* vitreous La2O3, reaction La-O + CH3OH → La-OCH3 + H-O of one molecule with one La-O bond, at one 2.41 Å bond picked as typical, with the attacked La bonded to 6 O, and the leaving O to 4 La at angles of 95°, 98° and 110° to the bond, in the product: r²SCAN+rVV10 (remark: a learned potential made the glass; other bonds change too; the molecule falls apart with no barrier; the attacked bond doesn't fully break; the search may have missed a lower form) Bader effective charge of the La being attacked 2.08 e, leaving O Bader charge -1.40 e, Bader charge on the O atom of the molecule -1.25 e, Bader charge q(H) of the transferred atom 0.61 e